compound & symmetry & method & valence-band spin splitting [meV] & valence-band spin-splitting strength α$_v$ [eV Å] & conduction-band spin splitting [meV] & conduction-band spin-splitting coefficient α [eV Å] \\
\hline
triclinic C$_8$H$_5$N$_4$NaO$_4$ & P$\bar{1}$, triclinic & r2SCAN+SOC & 0.00 & 0.00 & 0.00 & 0.00 \\